Simulation summary

Compound	Symmetry	System	Functional	Lowest optical phonon frequency at Γ (imaginary shown as negative) [cm-1]
CuAu-I ordered InGaAs2	P-4m2	-	PET-MAD-S 1.6 (machine-learned potential)	66.72
ordered Si₀.₅Ge₀.₂₅Sn₀.₂₅	Pmm2, No. 25	under +4.5% shear between [100] and [001]	PET-MAD-S 1.6 (machine-learned potential)	90.30